DFT results

Crystal; Symmetry; Case; Functional; Result
Mn2Ge; -; (10-10) slab, ≈14 Å thick, Mn → Ni substitution at the outermost Mn sites; DFT (PBEsol); "average distance from each atom to its closest neighbor 2.392 Å; geometric thickness (center to center of the outermost atoms) 13.17 Å; substituent–host NN distance in the slab 2.264 Å"
Y4PdCu2Zn (11-20) surface; R-3m, #166; 4.9 Å slab; r2SCAN meta-GGA; "average distance from each atom to its closest neighbor 2.761 Å; film thickness measured between the outermost atomic centers 2.596 Å; shortest interatomic contact 2.729 Å"
Hf4VGa3 (101) surface; I4/mcm, #140; 11.6 Å slab; r2SCAN meta-GGA; "average distance from each atom to its closest neighbor 2.671 Å; film thickness measured between the outermost atomic centers 10.52 Å; shortest interatomic contact 2.355 Å"
YPt2Al (10-10) surface; P63/mmc, #194; 11.2 Å slab; r2SCAN meta-GGA; "average distance from each atom to its closest neighbor 2.638 Å; film thickness measured between the outermost atomic centers 9.691 Å; shortest interatomic contact 2.532 Å"
KCuS (001) surface; Pnma, #62; 6.2 Å slab; HSE06 hybrid DFT; "average distance from each atom to its closest neighbor 2.513 Å; film thickness measured between the outermost atomic centers 3.968 Å; shortest interatomic contact 2.159 Å"
Ag2GeS2Te; Imm2; (100) surface, 6.2 Å film; HSE06 hybrid DFT; "average distance from each atom to its closest neighbor 2.350 Å; film thickness measured between the outermost atomic centers 4.534 Å; shortest interatomic contact 2.117 Å"
TiRu2Al (110) surface; P4/mmm, #123; 6.4 Å slab; r2SCAN meta-GGA; "average distance from each atom to its closest neighbor 2.565 Å; film thickness measured between the outermost atomic centers 4.292 Å; shortest interatomic contact 2.531 Å"
La4YGa5 (101) surface; P4/mmm, #123; 7.2 Å slab; r2SCAN meta-GGA; "average distance from each atom to its closest neighbor 2.955 Å; film thickness measured between the outermost atomic centers 5.862 Å; shortest interatomic contact 2.681 Å"
ZrTa3Al2C2 (11-20) surface; P3m1, #156; 6.2 Å slab; r2SCAN meta-GGA; "average distance from each atom to its closest neighbor 2.249 Å; film thickness measured between the outermost atomic centers 5.091 Å; shortest interatomic contact 2.021 Å"
Co2Ni3 (110) surface; I4/mmm, #139; 3.4 Å slab; DFT (PBEsol); "average distance from each atom to its closest neighbor 2.332 Å; film thickness measured between the outermost atomic centers 1.630 Å; shortest interatomic contact 2.305 Å"
SrMg2As2 (10-11) surface; P-3m1, #164; 13.5 Å slab; HSE06 hybrid DFT; "average distance from each atom to its closest neighbor 2.749 Å; film thickness measured between the outermost atomic centers 11.54 Å; shortest interatomic contact 2.590 Å"
Rh2In3 (0001) surface; P-3m1, #164; 21.9 Å slab; r2SCAN meta-GGA; "average distance from each atom to its closest neighbor 2.723 Å; film thickness measured between the outermost atomic centers 20.29 Å; shortest interatomic contact 2.713 Å"